* (2×1)-reconstructed silicon (100) surface with one chlorine atom bonded to each dimer atom, one impact of a neutral 25 eV Ar atom, incident along the normal, on a line that passes 1.91 Å from Si 1.2 Å below the top and 0.14 Å from Si 2.5 Å below the top, slab at 0 K: r²SCAN molecular dynamics (remark: the slab is thin for this impact; one trajectory, not a mean) end-of-run kinetic energy of the non-escaping atoms at t = 569 fs 3.14 eV, potential energy change at the end of the simulation (569 fs) 10.83 eV, dissipated energy E_diss from damping that mimics the surrounding solid (end of run, 569 fs) 11.05 eV